Compound & Symmetry & System & Method & Result \\
\hline
LiCrO2 & Pnma & temperature: 300, grain: 20 & r²SCAN+rVV10 & four-phonon scattering fraction for heat-carrying modes at room temperature from the Boltzmann transport equation with r2SCAN 7.5 %; phonon mean-free-path at a normalised accumulated thermal conductivity of 0.5 at room temperature (Peierls–Boltzmann equation, r²SCAN) 28.1 nm \\
BaSr3O4 & R-3 & temperature: 300 & DFT (r2SCAN) & four-phonon scattering fraction for heat-carrying modes at room temperature from the Boltzmann transport equation with r2SCAN 7.5 %; phonon mean-free-path at a normalised accumulated thermal conductivity of 0.5 at room temperature (Peierls–Boltzmann equation, r²SCAN) 70.0 nm \\
Tb4FeCr3O12 & P-1 & temperature: 300 & r²SCAN+rVV10 & four-phonon scattering fraction for heat-carrying modes at room temperature from the Boltzmann transport equation with r2SCAN 6.7 %; phonon mean-free-path at a normalised accumulated thermal conductivity of 0.5 at room temperature (Peierls–Boltzmann equation, r²SCAN) 80.6 nm \\
YTaRu4Sn2 & I4_1/amd & temperature: 300 & DFT (r2SCAN) & four-phonon scattering fraction for heat-carrying modes at room temperature from the Boltzmann transport equation with r2SCAN 5.0 %; phonon mean-free-path at a normalised accumulated thermal conductivity of 0.5 at room temperature (Peierls–Boltzmann equation, r²SCAN) 35.8 nm; κ_L(isotopically pure)/κ_L(natural) − 1 (r2SCAN, 300 K) 8.5 % \\
Al3CrO6 & R3 & temperature: 300, grain: 20 & DFT (r2SCAN) & four-phonon scattering fraction for heat-carrying modes at room temperature from the Boltzmann transport equation with r2SCAN 2.4 %; phonon mean-free-path at a normalised accumulated thermal conductivity of 0.5 at room temperature (Peierls–Boltzmann equation, r²SCAN) 66.0 nm \\
Zr6TaSbO17 & Ima2 & temperature: 300 & DFT (r2SCAN) & four-phonon scattering fraction for heat-carrying modes at room temperature from the Boltzmann transport equation with r2SCAN 5.5 %; phonon mean-free-path at a normalised accumulated thermal conductivity of 0.5 at room temperature (Peierls–Boltzmann equation, r²SCAN) 24.7 nm \\
VO & Pbcm & temperature: 300, grain: 2 & DFT (r2SCAN) & four-phonon scattering fraction for heat-carrying modes at room temperature from the Boltzmann transport equation with r2SCAN 3.3 %; phonon mean-free-path at a normalised accumulated thermal conductivity of 0.5 at room temperature (Peierls–Boltzmann equation, r²SCAN) 90.6 nm \\
LiVS2 & P6_3/mmc & temperature: 300 & DFT (r2SCAN) & four-phonon scattering fraction for heat-carrying modes at room temperature from the Boltzmann transport equation with r2SCAN 10.2 %; phonon mean-free-path at a normalised accumulated thermal conductivity of 0.5 at room temperature (Peierls–Boltzmann equation, r²SCAN) 20.8 nm \\